DFT results

Formula	Symmetry	System	Theory	Remark	Result
ordered In$_{0.75}$Ga$_{0.25}$P$_{0.75}$As$_{0.25}$	No. 156	neutral vacancy on the P sublattice (next to 4 In), 32-site supercell	WC	doubtful	net μ$_{spin}$ per cell 0.374 Bohr magnetons; maximum atom-resolved spin moment 0.051 Bohr magnetons
Br$_5$ClRb$_2$Zr	No. 107	Se-for-Cl substitution, substituted fraction x = 1/4	DFT-LDA	-	net μ$_{spin}$ per cell 1 Bohr magnetons; maximum atom-resolved spin moment 0.762 Bohr magnetons
O$_4$S$_3$Y$_4$	No. 38	neutral vacancy on the Y sublattice (site 3 of 3), 33-site supercell	r2SCAN meta-GGA	-	net μ$_{spin}$ per cell 0.995 Bohr magnetons; maximum atom-resolved spin moment 0.151 Bohr magnetons
F$_2$Ra$_2$Te	No. 139	Sb-for-Te substitution, substituted fraction x = 1/5	PBEsol+SOC	-	net μ$_{spin}$ per cell 0.981 Bohr magnetons; maximum absolute m$_{orb}$ over all atomic sites 0.186 Bohr magnetons
Rb2NaMnH6	P-3m1	neutral Rb vacancy, 60-atom cell	GGA-PBEsol	-	net μ$_{spin}$ per cell 13 Bohr magnetons
Ca$_2$Li$_4$MgN$_6$Si$_2$	No. 12	In-for-Si substitution, substituted fraction x = 1/4	GGA-PBEsol	doubtful: the moment doesn't fit the electron count, so bands are partly filled on this k-mesh	net μ$_{spin}$ per cell 0.564 Bohr magnetons; maximum atom-resolved spin moment 0.067 Bohr magnetons
cubic perovskite CsF$_3$V	-	neutral vacancy on the Cs sublattice, 40-site supercell	r2SCAN meta-GGA	doubtful	net μ$_{spin}$ per cell 0.000 Bohr magnetons; maximum atom-resolved spin moment 2.369 Bohr magnetons
Fe$_4$LaO$_{12}$Sr$_3$	No. 229	neutral interstitial N, 40-site supercell	HSE06 hybrid DFT	doubtful	net μ$_{spin}$ per cell 33 Bohr magnetons
Be$_3$Se$_4$Zn	No. 215	Bi-for-Se substitution, substituted fraction x = 1/32	GGA-PBEsol	-	net μ$_{spin}$ per cell 1 Bohr magnetons; maximum atom-resolved spin moment 0.160 Bohr magnetons
La$_2$O$_9$SiTi$_2$	No. 12	Ca-for-La substitution (19-fold site), substituted fraction x = 1/4	r2SCAN meta-GGA	-	net μ$_{spin}$ per cell 1 Bohr magnetons; maximum atom-resolved spin moment 0.308 Bohr magnetons
cubic double perovskite AlNbO$_6$Sr$_2$	-	Re-for-Nb substitution, substituted fraction x = 1/4	GGA-PBEsol	-	net μ$_{spin}$ per cell 2 Bohr magnetons
CaCs$_2$F$_6$Mn	No. 225	neutral vacancy on the F sublattice, 30-site supercell	DFT-LDA	doubtful: the moment doesn't fit the electron count, so bands are partly filled on this k-mesh	net μ$_{spin}$ per cell 14.62 Bohr magnetons; maximum atom-resolved spin moment 4.858 Bohr magnetons
F$_7$NiRb$_3$	No. 127	neutral Rb interstitial, 44-site supercell	GGA-PBEsol	-	net μ$_{spin}$ per cell 1 Bohr magnetons; maximum atom-resolved spin moment 0.218 Bohr magnetons
Mg$_2$S$_3$Se$_3$Zn$_4$	No. 8	neutral vacancy on the Zn sublattice (site 4 of 4), 24-site supercell	SCAN+rVV10	doubtful: the moment doesn't fit the electron count, so bands are partly filled on this k-mesh	net μ$_{spin}$ per cell 1.664 Bohr magnetons; maximum atom-resolved spin moment 0.298 Bohr magnetons
orthorhombic perovskite GaO$_3$Y	-	Zn-for-Ga substitution, substituted fraction x = 1/8	BEEF-vdW	-	net μ$_{spin}$ per cell 1 Bohr magnetons; maximum atom-resolved spin moment 0.153 Bohr magnetons
Ca$_4$GeSe$_5$	No. 79	neutral interstitial F, 30-site supercell	r2SCAN meta-GGA	-	net μ$_{spin}$ per cell 1 Bohr magnetons; maximum atom-resolved spin moment 0.173 Bohr magnetons